Calculated properties

According to DFT-PBEsol, orthorhombic AsLa4PTe2 (Pmm2, #25) has a DOS within ~0.4 eV of EF of 0.420 states/eV per atom, a shear modulus (VRH average) of 35.74 GPa, a modulus of elasticity (Hill average) of 91.08 GPa, a maximum zone-centre vibrational frequency of the computational cell of 249.8 cm-1, an enthalpy of mixing ΔH_mix from the Pmmn end members La2AsTe and La2PTe of 1.845 meV/atom and a ν_VRH of 0.274.

According to DFT (LDA), AuAsTe (P21/c) has a DOS within ~0.4 eV of EF of 0.281 states/eV per atom.

At the DFT (r2SCAN) level, a W substitutional on Si (W_Si) (4-fold site) in hexagonal Pt2Si3 (P63/mmc, #194) (1 in 18) shows a DOS within ~0.4 eV of EF of 0.293 states/eV per atom.

According to DFT-PBEsol, orthorhombic Ca5Cu2In (Fmmm, #69) has a DOS within ~0.4 eV of EF of 0.691 states/eV per atom.